Calculated properties

compound; system; functional; remark; energy of the proposed path's top above the separately adsorbed products [eV]
the reaction Ru(Me-amd)* → Ru* + Me-amd* on Ru(10-15) precovered with 13.3 O per nm²; 1.35 nm² cell, Me-amd: N,N'-dimethylacetamidinate; rev-vdW-DF2; "this method missed its lab check on clean surfaces' barriers; the layer rearranges into a higher form than its reference, and a lower one may exist; the search may have missed a lower arrangement of the layer; no saddle, and the path may rise further; the top lies below the separated reactants or products"; -0.05